{"formula": "Ta3Fe3BP2", "sg": "P-62m", "xc": "r²SCAN", "theoretical energy gap [eV]": 0.00}
{"formula": "LuPa2Sc2Pt5", "sg": "Cmcm", "xc": "r²SCAN", "theoretical energy gap [eV]": 0.00}
{"formula": "K2LiNbF6", "sg": "I4/mmm", "xc": "r²SCAN", "theoretical energy gap [eV]": 0.78}
{"formula": "RbNiCl3", "sg": "Pm-3m", "xc": "r2SCAN+U", "theoretical energy gap [eV]": 2.45}